Calculated properties

- Sr2HfBiO6 [P-1]: LDA DOS within ~0.2 eV of EF 0.276 states/eV per atom
- Tl2AsGeH [P21/m]: SCAN DOS within ~0.2 eV of EF 0.189 states/eV per atom
- In5CN4 [I4/m], ε_biax = +2.25% in the (110) plane: r²SCAN DOS within ~0.2 eV of EF 0.473 states/eV per atom, E_strained − E_unstrained 11.45 meV/atom, average in-plane stress (tensile positive) 6.240 GPa
- In2CuSn [Fm-3m], at a pressure of 4 GPa: HSE06 DOS within ~0.2 eV of EF 0.452 states/eV per atom